Compound & Case & Functional & Remark & Result \\
\hline
SiMe3(NHSiMe3) adsorbed on 4H-SiC(0001), with one OH on each top Si atom & adsorbed as the whole molecule, 0.56 per square nanometre & r2SCAN+rVV10 & an idealized termination & adsorption-induced deformation energy of the surface 0.01 eV; molecular deformation energy on adsorption 0.06 eV; interaction energy between the distorted adsorbate and distorted surface -0.64 eV; adsorption energy contribution from nonlocal vdW correlation -0.45 eV \\
PCl$_{3}$ on an initially clean TiO$_{2}$(101) surface, anatase polymorph & adsorbed as the whole molecule, 0.86 per square nanometre & r2SCAN+rVV10 & at best metastable, as a reacted form is lower in r2SCAN+rVV10 & adsorption-induced deformation energy of the surface 0.04 eV; molecular deformation energy on adsorption 0.02 eV; interaction energy between the distorted adsorbate and distorted surface -0.79 eV; adsorption energy contribution from nonlocal vdW correlation -0.35 eV; ΔZPE of adsorption 0.02 eV; maximum harmonic frequency of the adsorbate 507 cm^-1 \\
pyridine adsorbed on Si(111), with one H on each top Si atom & adsorbed as the whole molecule, 0.87 per square nanometre & r2SCAN+rVV10 & - & adsorption-induced deformation energy of the surface 0.01 eV; molecular deformation energy on adsorption 0.00 eV; interaction energy between the distorted adsorbate and distorted surface -0.31 eV; adsorption energy contribution from nonlocal vdW correlation -0.22 eV \\
EtSH adsorbed on α-cristobalite SiO2(101) with 4.9 Si-CH3 per nm² & adsorbed as the whole molecule, 0.61 per square nanometre & r2SCAN+rVV10 & - & adsorption-induced deformation energy of the surface 0.02 eV; molecular deformation energy on adsorption 0.00 eV; interaction energy between the distorted adsorbate and distorted surface -0.35 eV; adsorption energy contribution from nonlocal vdW correlation -0.21 eV \\
RuCp2 on bare Cu(100) & adsorbed as the whole molecule, 0.99 per square nanometre & r2SCAN+rVV10 & - & adsorption-induced deformation energy of the surface 0.01 eV; molecular deformation energy on adsorption 0.01 eV; interaction energy between the distorted adsorbate and distorted surface -0.92 eV; adsorption energy contribution from nonlocal vdW correlation -0.53 eV \\
AlMe2Cl adsorbed on hydroxylated hexagonal La2O3(0001), with 10.0 OH per nm² & adsorbed as the whole molecule, 0.83 per square nanometre & r2SCAN+rVV10 & one of several forms of this termination; the surface is metastable, as it has a lower form & adsorption-induced deformation energy of the surface 0.74 eV; molecular deformation energy on adsorption 0.77 eV; interaction energy between the distorted adsorbate and distorted surface -4.33 eV; adsorption energy contribution from nonlocal vdW correlation -0.34 eV \\
PhSH adsorbed on hydroxylated monoclinic HfO2(-111), with 2.3 terminal OH and 2.3 bridging OH per nm² & coverage 0.76 per nm², intact & r2SCAN+rVV10 & - & adsorption-induced deformation energy of the surface 0.21 eV; molecular deformation energy on adsorption 0.05 eV; interaction energy between the distorted adsorbate and distorted surface -1.60 eV; adsorption energy contribution from nonlocal vdW correlation -0.52 eV \\
SiH$_{4}$ on W(110) bearing a (2×1) half layer of O at threefold sites & adsorbed as the whole molecule, 0.88 per square nanometre & r2SCAN+rVV10 & at best metastable, as a reacted form is lower in r2SCAN+rVV10 & adsorption-induced deformation energy of the surface 0.10 eV; molecular deformation energy on adsorption 0.08 eV; interaction energy between the distorted adsorbate and distorted surface -0.58 eV; adsorption energy contribution from nonlocal vdW correlation -0.24 eV; ΔZPE of adsorption 0.03 eV; maximum harmonic frequency of the adsorbate 2288 cm^-1 \\
AlMe3 adsorbed on bare bixbyite Y2O3(111) & adsorbed as the whole molecule, 0.52 per square nanometre & r2SCAN+rVV10 & - & adsorption-induced deformation energy of the surface 0.33 eV; molecular deformation energy on adsorption 0.71 eV; interaction energy between the distorted adsorbate and distorted surface -3.97 eV; adsorption energy contribution from nonlocal vdW correlation -0.37 eV \\
Hf(NEtMe)4 adsorbed on Si0.5Ge0.5(100)-(2×1), with one Cl on each dimer atom & adsorbed as the whole molecule, 0.41 per square nanometre & r2SCAN+rVV10 & the gap nearly closes, so it's sensitive to the cell and method; one random arrangement of the alloy & adsorption-induced deformation energy of the surface 0.00 eV; molecular deformation energy on adsorption 0.07 eV; interaction energy between the distorted adsorbate and distorted surface -0.74 eV; adsorption energy contribution from nonlocal vdW correlation -0.52 eV \\
butanal adsorbed on hydroxylated α-Al2O3(0001), with 15.3 bridging OH per nm² & adsorbed as the whole molecule, 0.73 per square nanometre & r2SCAN+rVV10 & - & adsorption-induced deformation energy of the surface 0.07 eV; molecular deformation energy on adsorption 0.01 eV; interaction energy between the distorted adsorbate and distorted surface -0.80 eV; adsorption energy contribution from nonlocal vdW correlation -0.32 eV \\
Ti(NMe2)4 adsorbed on a free monolayer of h-BN & adsorbed as the whole molecule, 0.74 per square nanometre & r2SCAN+rVV10 & - & adsorption-induced deformation energy of the surface 0.00 eV; molecular deformation energy on adsorption 0.08 eV; interaction energy between the distorted adsorbate and distorted surface -0.69 eV; adsorption energy contribution from nonlocal vdW correlation -0.49 eV \\
acetylacetone (enol) adsorbed on bare Al(111) & coverage 0.91 per nm², intact & r2SCAN+rVV10 & - & adsorption-induced deformation energy of the surface 0.32 eV; molecular deformation energy on adsorption 3.21 eV; interaction energy between the distorted adsorbate and distorted surface -4.64 eV; adsorption energy contribution from nonlocal vdW correlation -0.42 eV \\
SiH$_{3}$Cl adsorbate on a distorted, bare cubic TaN(100) slab & adsorbed as the whole molecule, 0.65 per square nanometre & r2SCAN+rVV10 & partly dissociated, with a bond stretched by over 18%; distant slab atoms move, so it may depend on the cell's size; the thin slab distorts; the surface is metastable, as it has a lower form; at best metastable, as a reacted form is lower in r2SCAN+rVV10 & adsorption-induced deformation energy of the surface 0.56 eV; molecular deformation energy on adsorption 3.44 eV; interaction energy between the distorted adsorbate and distorted surface -5.54 eV; adsorption energy contribution from nonlocal vdW correlation -0.33 eV; ΔZPE of adsorption -0.03 eV; maximum harmonic frequency of the adsorbate 1521 cm^-1 \\
Hf(MeCp)2Me(OMe) adsorbed on β-Si3N4(0001) with 6.0 F and 6.0 NH per nm² & adsorbed as the whole molecule, 0.67 per square nanometre & r2SCAN+rVV10 & - & adsorption-induced deformation energy of the surface 0.02 eV; molecular deformation energy on adsorption 0.07 eV; interaction energy between the distorted adsorbate and distorted surface -0.85 eV; adsorption energy contribution from nonlocal vdW correlation -0.61 eV \\
CH$_{3}$F/Ge(100) adsorption system, bare p(2×2) substrate with buckled dimers & adsorbed as the whole molecule, 0.78 per square nanometre & r2SCAN+rVV10 & - & adsorption-induced deformation energy of the surface 0.02 eV; molecular deformation energy on adsorption 0.02 eV; interaction energy between the distorted adsorbate and distorted surface -0.47 eV; adsorption energy contribution from nonlocal vdW correlation -0.16 eV; ΔZPE of adsorption 0.03 eV; maximum harmonic frequency of the adsorbate 3165 cm^-1 \\